First-principles data

aluminum antimonide (+3% biaxial (001) strain at constant perpendicular cell length) was studied in DFT-LDA, where its average nearest-neighbor distance equals 2.707 Å, its shortest Al–neighbor distance in the first coordination shell equals 2.707 Å and its longest Al bond length in the first coordination shell equals 2.707 Å. CdSn4S5 [I4/mmm] (-0.75% biaxial strain in the (001) plane) was studied in vdW-DF-C09, where its E(ε) − E(0) equals 1.277 meV/atom and its half-trace of the in-plane stress tensor (compression negative) equals -1.208 GPa. trigonal CsRbCl$_{2}$ [P-3m1] was studied in DFT (PBE) (remark: doubtful), where its hole effective mass (harmonic mean over directions) equals 2.311 m0. NaCaAsO4 [Pnma] (+3% biaxial strain in the (001) plane) was studied in DFT (PBE), where its frequency of the lowest Γ-point optical mode (negative values denote imaginary frequencies) equals 73.17 1/cm. Within r2SCAN+D3(BJ), W2S3Se [Pmn21] is found to have a D$_{calc}$ of 8.069 g/cm3, an average nearest-neighbor distance of 2.424 Å, a unit cell dimension a of 3.201 Å, a lattice parameter b of 5.539 Å and a lattice parameter c of 12.60 Å. PbAl2ZrO6 [P4/mmm] was studied in DFT (PBEsol), where its atomic volume equals 10.1 Å3/atom. monoclinic PdAu$_{4}$Cu$_{3}$Sn$_{4}$ [C2/m] was studied in PET-OMAD-S (machine-learned potential), where its modulus of rigidity (Hill average) equals 27.28 GPa, its Young's modulus (Voigt–Reuss–Hill average) equals 75.48 GPa, its Poisson's ratio from the Hill-averaged bulk and shear moduli equals 0.383, its polycrystalline longitudinal sound velocity equals 3.456 km/s, its shear sound speed (polycrystalline) equals 1.503 km/s and its θ$_{D}$ from elastic constants equals 193.3 K. Within DFT (PBEsol), monoclinic In$_{7}$AlP$_{6}$Sb$_{2}$ [Pm] is found to have a ΔH$_{f}$ of -0.16 eV per atom. Within DFT (PBE), tetragonal calcium metatantalate [P4$_{2}$/mnm] (+1.6% biaxial strain parallel to (100)) is found to have a half-trace of the in-plane stress tensor (compression negative) of 4.346 GPa. Within DFT (PBEsol), rhombohedral cesium germanium trichloride [R3m] (remark: doubtful) is found to have a lattice parameter c of 9.197 Å. Within SevenNet-0 (machine-learned potential), orthorhombic ScBa$_{2}$Cu$_{3}$O$_{7}$ [Pmmm] is found to have a K$_{0}$ of 102 GPa. Within DFT (PBEsol), tetragonal TiNb$_{3}$CN$_{3}$ [P4/mmm] (-1% biaxial strain parallel to (001)) is found to have an atomic volume of 10.2 Å3/atom.